Computed values

formula, space group, functional, result
LiTiPt₆, P4/mmm, r2SCAN meta-GGA, density of electronic states g(E) within roughly 0.2 eV on either side of the Fermi level 0.753 states/eV per atom
ZnNiN, P4/mmm, DFT (PBEsol), D_calc 7.061 g cm⁻³; nearest-neighbor distance averaged over all atoms 1.905 angstrom; unit-cell parameter a 3.008 angstrom; lattice parameter c 3.588 angstrom; average Zn-site bond length (4 nearest neighbors) 2.127 angstrom